Calculated properties

When Lu-doped wurtzite GaN with Lu on 33.3% of cation sites ((0001) film at -1% biaxial strain, one quasi-random Ga32Lu16N48 cell) is calculated with LDA (remark: not checked against measurements), the piezoelectrically stiffened longitudinal sound velocity along the c axis is 5.77 km s⁻¹.
We ran HSE06 on AlN (wurtzite), Mg content 6.25% and Mo content 2.08% of cation sites (stress-free, one quasi-random Al44Mg3MoN48 cell) and found that its piezoelectrically stiffened longitudinal sound velocity along the c axis is 10.47 km s⁻¹.
We ran r2SCAN+rVV10 on Ga-doped wurtzite Al0.67Sc0.33N with Ga on 16.7% of cation sites (stress-free, one quasi-random Al24Sc16Ga8N48 cell) and found that its piezoelectrically stiffened longitudinal sound velocity along the c axis is 8.29 km s⁻¹.
When wurtzite Al0.67Sc0.33N doped with Hf (12.5% of cation sites), charge-compensated by cation vacancies (4.17% of cation sites) (stress-free, one quasi-random Al24Sc16Hf6N48 cell) is calculated with r2SCAN+rVV10, the piezoelectrically stiffened longitudinal sound velocity along the c axis is 7.25 km s⁻¹.
When wurtzite-type GaN with scandium on 50% of the cation sites, segregated to every second (0001) plane (stress-free, Ga24Sc24N48 cell) is calculated with r2SCAN (remark: not checked against measurements), the piezoelectrically stiffened longitudinal sound velocity along the c axis is 7.05 km s⁻¹.
We ran r2SCAN on Er-doped wurtzite GaN with Er on 41.7% of cation sites (stress-free, one quasi-random Ga28Er20N48 cell) (remark: not checked against measurements) and found that its piezoelectrically stiffened longitudinal sound velocity along the c axis is 5.39 km s⁻¹.
We ran LDA on B-doped wurtzite Al0.67Sc0.33N with B on 16.7% of cation sites ((0001) film at -3% biaxial strain, one quasi-random Al24Sc16B8N48 cell) (remark: not checked against measurements) and found that its piezoelectrically stiffened longitudinal sound velocity along the c axis is 8.82 km s⁻¹.
We ran HSE06 on ZnO (wurtzite), Na content 8.33% and Y content 8.33% of cation sites (stress-free, one quasi-random Zn40Na4Y4O48 cell) (remark: not checked against measurements) and found that its piezoelectrically stiffened longitudinal sound velocity along the c axis is 5.80 km s⁻¹.
When wurtzite Al0.75Sc0.25N doped with Zr (18.8% of cation sites), charge-compensated by cation vacancies (6.25% of cation sites) (stress-free, one quasi-random Al24Sc12Zr9N48 cell) is calculated with r2SCAN+rVV10, the piezoelectrically stiffened longitudinal sound velocity along the c axis is 7.57 km s⁻¹.
We ran LDA on La-doped wurtzite Al0.67Sc0.33N with La on 4.17% of cation sites (stress-free, one quasi-random Al30Sc16La2N48 cell) and found that its piezoelectrically stiffened longitudinal sound velocity along the c axis is 8.14 km s⁻¹.
When wurtzite Ga0.75Sc0.25N with B on 12.5% of the cation sites (stress-free, one quasi-random Ga30Sc12B6N48 cell) is calculated with HSE06 (remark: not checked against measurements), the piezoelectrically stiffened longitudinal sound velocity along the c axis is 7.50 km s⁻¹.
We ran PBEsol on wurtzite-type Al0.75Sc0.25N containing O at 12.5% of anion sites and charge-balancing cation vacancies at 4.17% of cation sites (stress-free, one quasi-random Al34Sc12N42O6 cell) and found that its piezoelectrically stiffened longitudinal sound velocity along the c axis is 8.79 km s⁻¹.
We ran PBEsol on AlN (wurtzite), Zn content 8.33% and Hf content 8.33% of cation sites ((0001) film at -2% biaxial strain, one quasi-random Al40Zn4Hf4N48 cell) (remark: not checked against measurements) and found that its piezoelectrically stiffened longitudinal sound velocity along the c axis is 9.13 km s⁻¹.
We ran PBEsol on B4 Al0.67Sc0.33N with 2.08% P occupancy of the anion site (stress-free, one quasi-random Al32Sc16PN47 cell) and found that its piezoelectrically stiffened longitudinal sound velocity along the c axis is 8.50 km s⁻¹.
When wurtzite-phase ZnO ((0001) film at +2% biaxial strain) is calculated with r2SCAN+rVV10 (remark: not checked against measurements), the piezoelectrically stiffened longitudinal sound velocity along the c axis is 6.10 km s⁻¹.
When wurtzite ZnO doped with Al (8.33% of cation sites), charge-compensated by cation vacancies (4.17% of cation sites) (stress-free, one quasi-random Zn42Al4O48 cell) is calculated with LDA (remark: not checked against measurements), the piezoelectrically stiffened longitudinal sound velocity along the c axis is 6.42 km s⁻¹.